Simulation summary

Calculations on BaPbHf2O6 in Pmm2 with r2SCAN yield a cell length a of 4.149 Å, a lattice constant b of 8.288 Å and a c-axis length of 4.160 Å. With HSE06, we obtain for rhombohedral KScS$_{2}$ (11$\bar{2}$0) in R$\bar{3}$m, No. 166 (3.8-Å-thick slab) an ionization potential of 5.96 eV.